Simulation summary

| crystal | symmetry | case | functional | cell parameter a [angstrom] | c lattice constant [angstrom] | average nearest-neighbor distance at the 4-coordinate dopant site [angstrom] | volume change per atom [%] |
|---|---|---|---|---|---|---|---|
| Ga₄Al₂PAs₅ | R3 | Te_As (site 2 of 3), 1 out of 20 | r2SCAN meta-GGA | 6.922 | 19.70 | 2.692 | 1.529 |